Calculated properties

crystal & symmetry & system & functional & remark & result \\
\hline
monoclinic aluminum orthoniobate & No. 12 & - & PET-OMat-S+D3(BJ) (machine-learned potential) & - & volume 12 Å³ per atom \\
PtCu3Al8 & C222 & -3% biaxial strain in the (100) plane & DFT (PBEsol) & - & density of states within about 0.4 eV of the Fermi level 0.392 states/eV per atom; mean in-plane stress, positive in tension -6.914 GPa \\
Cr2NiSe4 & No. 227 & [001] axis strained uniaxially by +1.5% & DFT (PBE) & doubtful & theoretical band gap 0.0 eV \\
InTe (indium(II) telluride) & No. 12 & -1.5% (001) biaxial strain & PBE+D3(BJ) & - & energy relative to the unstrained cell 2.459 meV/atom; mean in-plane stress, positive in tension -0.852 GPa \\